Formula  Case  Method  Remark  Molecular adsorption energy (negative if bound) [eV]
NH2/NH-terminated amorphous Si3N4 (4.3 NH2/nm², 4.3 NH/nm²)  tetrakis(dimethylamido)hafnium adsorbed on a full inhibitor layer of butylamine (bound by BuNH2 → C4H11N*; 1.7 per nm²), less one molecule per cell,, simulation cell cross-section 1.16 nm²  optB88-vdW//r2SCAN+rVV10  not checked against measurements; one patch of a glass that a learned potential made; the slab has a lower form  -1.64